Simulation summary

a-GaZnO (Ga:Zn = 1:1), H atom (of a hydroxyl; nearest O at 0.983 and 1.71 Å; its O has Ga at 1.93 Å (which has 5 O), Zn at 2.02 Å (5 O), Zn at 2.14 Å (4 O)) at interstitial H (charge +1; as a hydroxyl; nearest metals Zn at 2.3 Å, Ga at 2.6 Å, Ga at 2.6 Å, Zn at 2.6 Å and Zn at 2.7 Å)
functional: HSE06 on r²SCAN geometries
remark: such values missed their lab check, which had only other elements; a learned potential made the glass
C_Q(²H): 0.228 MHz
η_Q: 0.06

acid attack by aqueous H3O⁺ on the silicon nitride model cluster Si(OH)3-NHSiH3 with hydrolysis of its Si–N bond, with 6 extra explicit water molecules and 1 M etchant, via an associative route
functional: PBE0-D3(BJ)/SMD//B3LYP-D4
remark: this method missed its lab check; the change with temperature is unreliable; ωB97M-V's Si-N barriers are far below those from measured etch rates
lg(k/s⁻¹) per bond from Eyring theory at 80 °C and c(etchant) = 1 mol/L: 5.1
lg(k/s⁻¹) per bond from Eyring theory at 160 °C and c(etchant) = 1 mol/L: 4.6

zinc-blende InSb, bromine substitutional on antimony (Br_{Sb})
functional: HSE06 hybrid DFT
nearest-neighbour Br–In distance, charge state +2: 2.96 Å
displacement of Br from the lattice site in charge state +2: 0.12 Å

the reaction CCCHC(O)CO* → CCCHCO* + CO* on Rh(100)
functional: optB88-vdW//rev-vdW-DF2
remark: not checked against measurements
ΔE of reaction with adsorbates at infinite separation: -0.96 eV

amorphous In-Ga oxide (In:Ga = 2:1), O atom (bonded to 3 In; 3.14 Å from the defect) at an O vacancy (charge 0; the missing O was bonded to 2 In and 1 Ga; nearest metals In at 1.9 Å, In at 2.1 Å, Ga at 2.2 Å, In at 3.6 Å and In at 3.6 Å)
functional: LAK on r²SCAN geometries
remark: such values missed their lab check; a learned potential made the glass; it may ionize in a larger cell
nuclear quadrupole coupling constant C_Q of ¹⁷O: 5.53 MHz

low-cristobalite SiO2(101) with 4.9 F per nm², etch step (*O)2SiF2 + Cl(g) → (*O)SiClF2 + *O• (Cl• breaking the Si-O back bond, from the Si side; once the site has reacted with 1 HF), surface area of 1.63 nm² per cell
functional: r²SCAN+rVV10
remark: without the halogen atom's spin-orbit coupling
zero-point energy correction to the transition-state energy, relative to the separated reactants: -0.04 eV
ΔZPE_ads (before reaction): 0.01 eV
zero-point vibrational energy correction to the reaction energy, separated reactants to product: -0.02 eV

the reaction Ru(cod)(CO)3* → Ru(CO)3* + cod* on Ru(0001) precovered with 7.5 NH per nm², 1.59 nm² cell, cod: 1,5-cyclooctadiene
functional: r²SCAN+rVV10//rev-vdW-DF2
remark: the same calculation in rev-vdW-DF2 missed its lab check on clean surfaces' barriers; the layer has a lower arrangement that the search missed; only an estimate, as no saddle converged
apparent activation barrier, referenced to the gas-phase reactant: -1.41 eV
transition-state destabilisation relative to the clean surface, both energies referenced to the gas (positive = less stable): 1.16 eV

amorphous Al2O3 on amorphous InGaZn4O7, O atom (bonded to 1 Ga at 1.82 Å, 1 Zn at 1.87 Å and 1 In at 2.11 Å; 3.9 Å from the defect's centre; 4.3 Å into the amorphous InGaZn4O7 from the interface) at C on O's site with added H (charge -1; 1.6 Å into the amorphous InGaZn4O7 from the interface) in a stack
functional: PBEsol ΔSCF on HSE06 geometries
remark: atoms' shifts narrowly missed their lab check; one small model of the interface
O 1s core-level shift with respect to the mean binding energy in the interior of a-InGaZn4O7 without the defect: -0.43 eV
ΔE_init(O 1s) relative to the mean binding energy inside defect-free a-InGaZn4O7: -0.78 eV
ΔBE(O 1s), final-state component, w.r.t. avg. BE inside defect-free a-InGaZn4O7: 0.35 eV

IrO2 (P42/mnm), Rh migration by the vacancy mechanism, on Ir's site, paired with a vacancy of Ir
functional: RPBE on r²SCAN geometries
remark: not checked against measurements; activation energies built on it missed their lab check
diffusion barrier along [1-10]: 3.91 eV
upper estimate of the hopping barrier for two-dimensional migration within the (001) plane: 4.05 eV
upper bound on the migration barrier for three-dimensional diffusion: 4.15 eV
highest transition-state energy among the impurity hops, referenced to the ground-state impurity–vacancy complex: 3.55 eV

a single Ru adatom on monolayer 1T-PtSe2
functional: r²SCAN+rVV10
remark: may depend on the cell and k-mesh
shortest adatom–Se bond length at the saddle point of the hop with the lowest activation energy: 2.41 Å
elevation above the unadsorbed surface's outermost atom at the activated state of the easiest hop: 1.34 Å
Bader charge at the transition state of the lowest-barrier hop: 0.41 e
magnitude of the Hirshfeld atomic spin population N↑ − N↓ of the adatom at the easiest hop's saddle point: 2.16 μB

ZnSe:Al (F-43m, N_Al = 3.4×10²⁰ cm⁻³, 1.56% of Zn sites), neutral dopants on a regular lattice, r2SCAN cell of the dopant-free crystal
functional: r2SCAN meta-GGA
remark: the same calculation in HSE06 missed its lab check
spin-orbit correction to the optical effective mass m*_opt in a rigid-band model of the pristine host at equal electron density: 0.0 %

clean Pt(111), C atom (in C12H9Co2O6; bonded to C and 2 Co, and to Pt of the surface) of reacted dicobalt hexacarbonyl tert-butylacetylene (split into C12H9Co2O6 (on Pt) and H (on Pt)), adsorption density 0.94 nm⁻²
functional: RPBE ΔSCF on r²SCAN+rVV10 geometries
remark: its lab check passed, but had no case like this; other products may be lower
E_B(C 1s) (E_F = 0, calibrated to one experimental line): 283.44 eV

one extra water molecule, undissociated or as two hydroxyl groups, in amorphous Ga-Zn oxide with Ga:Zn = 1:2, at a site beside a void where it rests at charge 0 as two hydroxyls, with O bonded to Ga at 1.86 Å, Ga at 1.88 Å, and O bonded to Zn at 2.01 Å, Zn at 2.06 Å, Zn at 2.07 Å
functional: DD-PBE0
remark: a learned potential made the glass; not checked against measurements, and a related check on crystals missed; one site in one model; includes a lasting rearrangement of the glass
total energy of the two-hydroxyl configuration minus that of the molecular configuration: -0.31 eV

zinc-blende GaP (F-43m), vacancy–sulfur defect pair (Vac_{Ga}–S_{P}), charge 0, spin 1, about C3v symmetry, nucleus: P with 4 Ga at 2.36 to 2.37 Å, 3.91 Å from the atom with the most spin, mean of 3 alike
functional: HSE06 hybrid DFT
remark: the isotropic part lacks core polarization
³¹P A-tensor principal component of least magnitude: 4.04 MHz
median-magnitude eigenvalue of A(³¹P): 4.28 MHz
³¹P HFC A_zz (principal value of largest magnitude): 22.8 MHz

a-InZnO (In:Zn = 1:1), O atom (bonded to 1 In and 3 Zn; 2.93 Å from the defect) at an O vacancy holding one H (charge -1; as H on metal; the missing O was bonded to 1 In and 2 Zn; nearest metals Zn at 1.8 Å, In at 2.4 Å, Zn at 2.4 Å, In at 3.4 Å and Zn at 3.7 Å)
functional: HSE06 on r²SCAN geometries
remark: such values missed their lab check; a learned potential made the glass; it may ionize in a larger cell; metals trap two of the electrons, and in HSE06 such forms are almost never as stable as charge +1
nuclear quadrupole coupling constant C_Q of ¹⁷O: -1.94 MHz

wurtzite AlN with Ca on 16.7% of the cation sites and Zr on 16.7% of the cation sites, (0001) film at -1% biaxial strain, one quasi-random Al32Ca8Zr8N48 cell, uniform polarization reversal through the layered hexagonal structure
functional: r²SCAN+rVV10
transition-state cell volume normalised by the number of cation sites: 22.07 Å³
c/a ratio at the transition state: 1.454
theoretical band-gap energy (at the transition state): 1.53 eV